Calculated properties

Within r2SCAN, interstitial Ni in MgCdO2 [R-3m] is found to have a binding energy of one added Ni atom of -4.41 eV, a volume that one added Ni atom takes up of 20.6 Å³ and a change of the cell's net moment with one Ni atom added of 0.00 μB.
Within r2SCAN, Ni in an interstitial position in Ir2BeGa [Fm-3m] (remark: with one Be atom pushed out of its site) is found to have a binding energy of one added Ni atom of -4.13 eV and a volume that one added Ni atom takes up of 15.2 Å³.
Within r²SCAN+rVV10, Ni in an interstitial position in Mg2Sn2As3P [C2] is found to have a binding energy of one added Ni atom of -1.03 eV, a volume that one added Ni atom takes up of 4.6 Å³ and a change of the cell's net moment with one Ni atom added of 0.00 μB.
Ni in an interstitial position in Hg2CdTe2S [Cmc2_1] was studied in r²SCAN+rVV10 (remark: may include the filling of a band), where its binding energy of one added Ni atom equals -1.26 eV.
Within r2SCAN, Ni in an interstitial position in Zr4CuN2 [Cmcm] is found to have a binding energy of one added Ni atom of -2.52 eV, a volume that one added Ni atom takes up of 13.0 Å³ and a change of the cell's net moment with one Ni atom added of 0.00 μB.
A Ni self-interstitial in gamma-Ni31Si12 was studied in r2SCAN (remark: with the framework broken), where its binding energy of one added Ni atom equals -0.16 eV.
Interstitial Ni in MnP-type NiSi [Pnma] was studied in r2SCAN, where its binding energy of one added Ni atom equals -0.63 eV, its volume that one added Ni atom takes up equals 13.3 Å³ and its change of the cell's net moment with one Ni atom added equals 0.00 μB.